Computed values

Hf1 S6 Se2 Sn3, sheet | HSE06 (remark: doubtful: it includes the strain energy of another functional's geometry) | alloy formation energy referenced to the corresponding Sn2SeS3 and Hf2SeS3 sheets 28.13 meV per atom